Computed values

Crystal; Space group; Theory; Result
monoclinic PtMg2Ge; P2_1/m, monoclinic; r2SCAN meta-GGA; elastic stiffness C46 12.1 GPa
La2CoGaC; P4/mmm; r2SCAN meta-GGA; "elastic stiffness C11 157 GPa; elastic stiffness C12 39.3 GPa; elastic stiffness C13 31.9 GPa; elastic stiffness C33 233 GPa; elastic stiffness C44 35.9 GPa; elastic stiffness C66 23.1 GPa"
SrCa5Mg2; Immm; r2SCAN meta-GGA; "elastic stiffness C44 13.6 GPa; elastic stiffness C55 8.1 GPa; elastic stiffness C66 9.1 GPa"
orthorhombic AlTi3; Pmmn, orthorhombic; r2SCAN meta-GGA; "elastic stiffness C11 236 GPa; elastic stiffness C12 61.6 GPa; elastic stiffness C13 67.4 GPa; elastic stiffness C22 209 GPa; elastic stiffness C23 58.9 GPa; elastic stiffness C33 165 GPa"
RhCuAl2; Cmme; r2SCAN meta-GGA; "elastic stiffness C44 104 GPa; elastic stiffness C55 62.4 GPa; elastic stiffness C66 117 GPa"
tetragonal Al3ZnLa; I4mm, tetragonal; r2SCAN meta-GGA; "elastic stiffness C11 131 GPa; elastic stiffness C12 41.3 GPa; elastic stiffness C13 52.4 GPa; elastic stiffness C33 141 GPa; elastic stiffness C44 60.1 GPa; elastic stiffness C66 58.3 GPa"
monoclinic Bi2Pd3Ca2; C2/m, monoclinic; r2SCAN meta-GGA; elastic stiffness C46 3.2 GPa
tetragonal RhRu4Y5; P4/mmm, tetragonal; r2SCAN meta-GGA; "elastic stiffness C11 213 GPa; elastic stiffness C12 72.3 GPa; elastic stiffness C13 71.0 GPa; elastic stiffness C33 214 GPa; elastic stiffness C44 39.3 GPa; elastic stiffness C66 38.9 GPa"
tetragonal IrLa2CaSr; P4/mmm, tetragonal; r2SCAN meta-GGA; "elastic stiffness C11 85.6 GPa; elastic stiffness C12 29.2 GPa; elastic stiffness C13 18.4 GPa; elastic stiffness C33 58.0 GPa; elastic stiffness C44 15.6 GPa; elastic stiffness C66 19.2 GPa"
C4H5N3S; P-1; r²SCAN+rVV10; "elastic stiffness C45 0.5 GPa; elastic stiffness C46 0.5 GPa; elastic stiffness C56 1.1 GPa"
tetragonal RuNi3Sc4; P4/mmm, tetragonal; r2SCAN meta-GGA; "elastic stiffness C11 207 GPa; elastic stiffness C12 75.5 GPa; elastic stiffness C13 95.2 GPa; elastic stiffness C33 170 GPa; elastic stiffness C44 52.9 GPa; elastic stiffness C66 51.4 GPa"
rhombohedral CrIn2BiO6; R3, rhombohedral; r²SCAN+U; elastic stiffness C15 -9.9 GPa